Simulation summary

1. MgInIO6 (No. 150): DFT-HSE06 computed VBM–CBM gap 3.61 eV